| Formula | Symmetry | System | Functional | Result |
|---|---|---|---|---|
| ordered Ga₀.₂Al₀.₈P | Imm2, No. 44 | - | DFT-r2SCAN | Fröhlich effective mass for holes 0.75 mₑ; electron effective mass in the Fröhlich model 0.37 mₑ |
| Sr₂AgBiO₆ | P2₁/c, No. 14 | - | DFT-r2SCAN | silver phonon band centre 200 cm^-1; strontium phonon band centre 135 cm^-1; bismuth phonon band centre 151 cm^-1; oxygen phonon band centre 384 cm^-1 |
| AsO2 | Pnma | electrons | r2SCAN + SOC | maximum power factor per unit relaxation time (PF/τ) at 300 K 12 ×10¹⁰ W/(m K² s); maximum power factor per unit relaxation time (PF/τ) at 600 K 24 ×10¹⁰ W/(m K² s); maximum power factor per unit relaxation time (PF/τ) at 900 K 36 ×10¹⁰ W/(m K² s) |
| columbite-type NiV₂O₆ | - | - | r2SCAN+U and HSE06 | largest ωLO among the polar modes 918 cm^-1 |